Calculated properties

At the HSE06 level, boron interstitial close to the SiO2/Si3N4 interface (1.1 Å into the amorphous Si3N4 from interface 2, bonded to 1 N + 2 O at charge +3, bonded to 1 N + 1 O + 1 Si at charge -1) (remark: one site in one model; a metastable level; includes a wider rearrangement of the stack; this method missed its lab check; includes rebonding) shows a vertical defect level above the valence band edge of amorphous Si3N4, charge state +1 to 0 of 4.02 eV, an E_relax after vertical transition (+1 → 0) of 1.16 eV, a vertical defect level above the valence band edge of amorphous Si3N4, charge state 0 to +1 of 1.19 eV, an E_relax after vertical transition (0 → +1) of 1.68 eV and a mass-weighted displacement ΔQ between charge states +1 and 0 of 10.8 amu^½ Å.